Compound  Space group  Functional  Result
Ba$_{2}$Ag$_{3}$AuIn$_{4}$  P$\bar{4}$m2  r2SCAN  electrons per atom (filled shells, In 5s) 1.5; band centre from the Fermi level (filled shells, In 5s) -5.34 eV; electrons per atom (filled shells, In 5p) 2.5; band centre from the Fermi level (filled shells, In 5p) -2.20 eV
Y$_{4}$GaSi$_{3}$  Pmm2  r2SCAN  electrons per atom (filled shells, Si 3p) 3.0; band centre from the Fermi level (filled shells, Si 3p) -2.90 eV
TaWTe4  Pmn21  r2SCAN+rVV10  electrons per atom (filled shells, Te 5p) 4.1; band centre from the Fermi level (filled shells, Te 5p) -3.09 eV
MgNiRhO4  Imma  r2SCAN+U  electrons per atom (filled shells, Ni 3d) 8.2; band centre from the Fermi level (filled shells, Ni 3d) -3.23 eV; electrons per atom (filled shells, Rh 4d) 7.0; band centre from the Fermi level (filled shells, Rh 4d) -3.04 eV; electrons per atom (filled shells, O 2p) 5.1; band centre from the Fermi level (filled shells, O 2p) -3.99 eV
Fe$_{2}$O$_{2}$(TeO$_{3}$)  P2$_{1}$/c  r2SCAN+U  electrons per atom (filled shells, Fe 3d) 5.6; band centre from the valence band top (filled shells, Fe 3d) -5.66 eV; electrons per atom (filled shells, Te 5s) 1.4; band centre from the valence band top (filled shells, Te 5s) -8.26 eV; electrons per atom (filled shells, Te 5p) 1.9; band centre from the valence band top (filled shells, Te 5p) -4.44 eV
C$_{9}$H$_{12}$Cl$_{2}$NO$_{4}$P  P$\bar{1}$  r2SCAN+rVV10  electrons per atom (filled shells, O 2p) 4.8; band centre from the valence band top (filled shells, O 2p) -3.90 eV; electrons per atom (filled shells, N 2p) 2.8; band centre from the valence band top (filled shells, N 2p) -5.39 eV; electrons per atom (filled shells, Cl 3p) 5.3; band centre from the valence band top (filled shells, Cl 3p) -3.17 eV
monoclinic NiCo2Se4  C2/m  r2SCAN  electrons per atom (filled shells, Ni 3d) 8.7; band centre from the Fermi level (filled shells, Ni 3d) -2.48 eV; electrons per atom (filled shells, Co 3d) 7.8; band centre from the Fermi level (filled shells, Co 3d) -1.89 eV; electrons per atom (filled shells, Se 4p) 4.5; band centre from the Fermi level (filled shells, Se 4p) -4.08 eV
NpTlLiI6  P-31c, No. 163  r2SCAN+U  electrons per atom (filled shells, Tl 6s) 2.0; band centre from the valence band top (filled shells, Tl 6s) -3.98 eV; electrons per atom (filled shells, Tl 6p) 0.9; electrons per atom (filled shells, Np 6d) 2.3; electrons per atom (filled shells, Np 5f) 3.9; band centre from the valence band top (filled shells, Np 5f) -1.62 eV
Hf$_{6}$CoAs$_{2}$  P$\bar{6}$2m  r2SCAN  electrons per atom (filled shells, Hf 5d) 3.1; band centre from the Fermi level (filled shells, Hf 5d) -2.07 eV; electrons per atom (filled shells, Co 3d) 7.8; band centre from the Fermi level (filled shells, Co 3d) -2.12 eV; electrons per atom (filled shells, As 4s) 1.5; band centre from the Fermi level (filled shells, As 4s) -12.02 eV
Y$_{3}$Au$_{2}$Cd$_{3}$  P$\bar{6}$2m  r2SCAN  electrons per atom (filled shells, Y 4d) 2.3; band centre from the Fermi level (filled shells, Y 4d) -2.19 eV; electrons per atom (filled shells, Au 5d) 9.6; band centre from the Fermi level (filled shells, Au 5d) -5.31 eV; electrons per atom (filled shells, Cd 4d) 9.9; band centre from the Fermi level (filled shells, Cd 4d) -8.98 eV
NiPdNbTe$_{3}$  P2$_{1}$/m  r2SCAN+rVV10  electrons per atom (filled shells, Te 5s) 1.8; band centre from the Fermi level (filled shells, Te 5s) -11.48 eV; electrons per atom (filled shells, Te 5p) 4.2; band centre from the Fermi level (filled shells, Te 5p) -3.23 eV
Sr$_{3}$In$_{3}$Sn$_{8}$  Immm  r2SCAN  electrons per atom (filled shells, In 5s) 1.4; band centre from the Fermi level (filled shells, In 5s) -4.80 eV; electrons per atom (filled shells, In 5p) 1.9; band centre from the Fermi level (filled shells, In 5p) -3.50 eV; electrons per atom (filled shells, Sn 5s) 1.6; band centre from the Fermi level (filled shells, Sn 5s) -7.04 eV